First-principles data

compound & space group & system & method & remark & DOS within ~0.4 eV of EF [states/eV per atom] \\
\hline
Zn₁₁NiHf & P-1 & neutral vacant Zn site (next to 1 Hf, 1 Ni and 12 Zn), 26 atoms/cell & r2SCAN+SOC & - & 0.338 \\
TcCaSr₂O₆ & I4/m & - & MS1 & - & 0.534 \\
In₄CuMg & I4/mcm & Ag-on-Mg substitution, 1/4 substitution & HSE03 & doubtful & 0.304 \\
Zr2InN & P63/mmc & Se substituting for N, 1 in 8 & DFT-PBEsol & - & 0.430 \\